Computed values

Q: What does PBE0@PBE give for the (100) face of tetragonal gallium aluminum nitride (GaAlN2) in P-4m2 (slab thickness = 7.9 Å)?
A: The electron affinity (EA) is 3.02 eV.

Q: What does PBE give for cubic cesium manganese hydride (Cs2MnH6) in Fm-3m?
A: The effective mass of electrons is 3.54 mₑ.